Calculated properties

ZnAl4SiAs6 (I-42d), (110) surface
functional: DFT (r2SCAN)
ionization potential: 5.51 eV

Cs2PdTe2 (C2/m), (110) surface
functional: DFT (r2SCAN)
ionization potential: 3.23 eV

monoclinic Cs3BAs2(11-1) surface (C2/c)
functional: r2SCAN+rVV10
ionization potential: 2.84 eV

triclinic LiBTeO5(100) surface (P-1)
functional: DFT (r2SCAN)
ionization potential: 7.44 eV

ScInHfO5 (Pnma), (011) surface
functional: DFT (r2SCAN)
ionization potential: 6.35 eV

Cd2ZnO3 (Imm2), (100) surface
functional: DFT (r2SCAN)
ionization potential: 5.75 eV

Si12C11 (C222), (100) surface
functional: DFT (r2SCAN)
ionization potential: 5.60 eV

Ca2AgO2Cl (R-3m), (0001) surface
functional: DFT (r2SCAN)
ionization potential: 6.75 eV

orthorhombic HgAg2SiO4(010) surface (Fmm2)
functional: DFT (r2SCAN)
ionization potential: 6.17 eV

orthorhombic CdHg2SeS2(010) surface (Imm2)
functional: DFT (r2SCAN)
ionization potential: 5.92 eV

Bi6SeO12 (R-3), (11-20) surface
functional: DFT (r2SCAN)
ionization potential: 4.95 eV

tetragonal HfOSe(001) surface (P4/nmm)
functional: r2SCAN+rVV10
ionization potential: 6.62 eV

trigonal PaS2(0001) surface (P-3m1)
functional: r2SCAN+rVV10
ionization potential: 4.82 eV

trigonal Nb2Ca4O9(0001) surface (P-3c1)
functional: DFT (r2SCAN)
ionization potential: 3.97 eV

orthorhombic HfCuCsSe2S(010) surface (Cmcm)
functional: DFT (r2SCAN)
ionization potential: 1.61 eV

ZnGeTe2 (P3m1), (11-20) surface
functional: r2SCAN+rVV10
ionization potential: 5.10 eV